{"formula": "Cs2Zn2B2AsP3O16", "sg": "P1", "xc": "DFT-LDA", "CsZnBP2O8–CsZnBAs2O8 mixing energy (P-1 endmembers as reference) [meV atom⁻¹]": 2.192}